Simulation summary

r²SCAN+rVV10 run on bare Re(0001) slab, surface Re atom (bonded to 9 Re, and to Si of the adsorbate; level with the adsorbate-free surface's top heavy atom; one of 2 alike) beside the adsorbed product of the step SiMe3(NMe2) → SiMe3* + NMe2*, coverage 0.95 per nm² (remark: the product may have lower forms) finished: smallest bond length d(Re–Re) = 2.61 Å, longest Re–Re bond length = 2.89 Å, distance from surface Re to the bonded Si atom of the adsorbate = 2.60 Å